We ran LAK on r²SCAN geometries on an O atom (bonded to 2 Ga and 1 Zn; 3.86 Å from the defect) at an O vacancy (charge +2; the missing O was bonded to 2 In and 1 Zn; nearest metals In at 2.2 Å, Ga at 2.4 Å, Zn at 2.7 Å, Ga at 3.0 Å and In at 3.0 Å) in InGaZnO₄ in the amorphous phase (remark: such values missed their lab check; a learned potential made the glass) and found that its NQCC C_Q for ¹⁷O is -3.56 MHz.